DFT results

[B3LYP-D4/C-PCM with 12 explicit outer waters] [Cu(OH)4]²⁻(aq), square planar, doublet: mean bond length from Cu to hydroxide = 1.966 Å, mean number of hydrogen bonds donated to the outer waters = 2.5, mean number of hydrogen bonds accepted from the outer waters = 8